## monoclinic InGaSeTe (Cm), -0.5% biaxial strain in the (100) plane
PBEsol results
lattice parameter along the a axis: 17.83 Å
b: 4.131 Å
lattice constant c: 8.184 Å
mass per unit volume: 6.638 g/cm^3
average nearest-neighbor distance: 2.819 Å
min. Ga–1NN distance: 2.755 Å

## rhombohedral Cd₄ZnO₅ (R3̄m), +0.8% biaxial strain in the (0001) plane
PET-OMAD-S (machine-learned potential) results
V/N: 12.4 Å^3/atom